First-principles data

formula  symmetry  case  theory  remark  result
CrFeCuAgO4  Pmm2, orthorhombic  -  r²SCAN+U  -  largest atomic moment 3.97 μB; lead of parallel spins over the best other order -30.2 meV per magnetic atom
NbMn3O6  C2/c, monoclinic  -  r2SCAN  -  formation energy -2.3 eV/atom
S (sulphur)  P3_221, trigonal  (10-10) slab  r²SCAN+D4  -  surface energy 0.1 J/m2
Sn2W3  Pmma, orthorhombic  -  r2SCAN  -  formation energy 0.1 eV/atom
Al2Co  Fm-3m, cubic  -  r2SCAN  -  shear modulus 55 GPa; Young's modulus 145 GPa
TiGeNbTe4  R3m  -  r²SCAN+rVV10  -  density 6.42 g/cm³; energy above competing phases 212 meV/atom; cohesive energy 4.10 eV/atom; states at Fermi level 0.47 per eV per atom
1T-molybdenum disulphide  -  -  r²SCAN+rVV10  -  magnetic moment 0.0 μB/atom
VMgO2  P2/c, monoclinic  -  r2SCAN  -  volume 10 Å³/atom
SmK3Sb2  I-42d, tetragonal  -  HSEsol  4f moments left out  magnetic moment 0.0 μB/atom
Co2CrVSi2  P-62m, hexagonal  -  r2SCAN  -  magnetic moment 0.0 μB/atom
GaFeMnHoC  C2/m, monoclinic  -  r2SCAN  4f moments left out  largest atomic moment 2.64 μB; magnetisation 0.00 T; size of the spin polarisation at Fermi level 0.00 %; lead of parallel spins over the best other order -117 meV per magnetic atom
Cu2FeGaTe4  P-4m2  -  r²SCAN+rVV10  -  formation energy -0.2 eV/atom
Zn2SiO4  Imma  (110) surface  r2SCAN  -  surface energy 0.9 J/m2
AlBe2Ge2N5  P2_1, monoclinic  -  r2SCAN  -  calculated band gap 3.8 eV
Bi2S5  P1, triclinic  -  r²SCAN+rVV10  -  magnetic moment 0.0 μB/atom
TiZn4O5  Pmn2_1, orthorhombic  -  r²SCAN+U  -  density 5.61 g/cm³; energy above competing phases 49 meV/atom; states at Fermi level 0.03 per eV per atom
YNiO3  P21/c  -  r²SCAN+U  -  density 6.13 g/cm³; energy above competing phases -18 meV/atom
Mg3Fe9O16  P1  -  r²SCAN+U  -  calculated band gap 0.5 eV
CuLiAsO4  P4_2/m, tetragonal  -  r²SCAN+U  -  magnetic moment 0.1 μB/atom
IrLiP2  P6_3/mmc, hexagonal  -  HSEsol  -  magnetic moment 0.0 μB/atom
MnCaN2  Fdd2, orthorhombic  -  r2SCAN  -  shear modulus 59 GPa; Young's modulus 151 GPa
SnRuSi2As5  P4mm, tetragonal  -  r²SCAN+rVV10  -  formation energy 0.1 eV/atom
Ta3Sb4  C2/m, monoclinic  -  r²SCAN+rVV10  -  formation energy -0.1 eV/atom
YCu3Ge2  Pmmn  compare: mixture  BEEF-vdW against the same mixture relaxed again  -  energy in BEEF-vdW above the mixture of its competing phases 33 meV per atom